DFT results

formula; symmetry; system; functional; result; lab value
Fe3Co4Al; P4/mmm, #123; -; r2SCAN meta-GGA; "maximum atomic magnetic moment μ_max 3.07 μ_B; net magnetization 1.91 T; absolute value of the spin polarization at E_F 75 %; lowest energy among non-FM spin configurations, referenced to FM 250 meV per magnetic atom"; -
CaPd; Cmcm, #63; -; r2SCAN meta-GGA; mean atomic volume 23 Å^3/atom; -
La10Sn4O3; I4/mmm, #139; -; GGA-PBEsol; formation enthalpy -1.5 eV per atom; -
HgIn4Te3; P-43m, #215; -; HSEsol; calculated band-gap energy 0.0 eV; -
Ag2MoO4; Fd-3m; -; r2SCAN+rVV10; magnetic moment 0.0 Bohr magnetons per atom; -
LaSiBO5; P31; temperature: 300; Boltzmann equation in PET-MAD, on a structure that the potential relaxed and DFT didn't; "fractional contribution of the wave-like channel to κ_ph at room temperature from the BTE using a machine-learning potential (MLP) 13.45 %; τ_4ph⁻¹/τ_tot⁻¹ for heat-carrying phonons at room temperature (machine-learned potential, Boltzmann equation) 5.0 %; MFP below which phonons contribute 50% of κ_lat at room temperature (ML potential, BTE) 13.7 nm; κ_lat (a axis, 300 K, MLIP-BTE) 2.22 W/(m K); κ_L along b at room temperature (BTE, MLIP) 2.22 W/(m K); MLIP-based BTE lattice thermal conductivity along c at room temperature 4.29 W/(m K)"; -
cadmium tin phosphide chalcopyrite; -; -; r2SCAN+rVV10; "calculated density 4.83 g/cm³; signed distance to the hull of all other phases (positive above) -31 meV atom⁻¹; cohesive energy per atom 3.13 eV per atom"; density 4.85 g/cm³ (chalcopyrite, 298 K, X-ray)
NaBa3O(21-30) slab; P63/mmc, #194; -; r2SCAN meta-GGA; surface energy 0.2 J/m²; -
Ni5Ge; Cmme; -; r2SCAN meta-GGA; "shear modulus of elasticity 81 GPa; modulus of elasticity in tension 216 GPa"; -
Hf5TaFe6; Cmmm, #65; -; r2SCAN meta-GGA; magnetic moment 0.0 Bohr magnetons per atom; -
Cu2Ga2SeS3(001) slab; C2, #5; -; r2SCAN meta-GGA; surface energy 0.5 J/m²; -
Ti2MoTl; P4/mmm, #123; -; r2SCAN meta-GGA; "shear modulus of elasticity 60 GPa; modulus of elasticity in tension 157 GPa"; -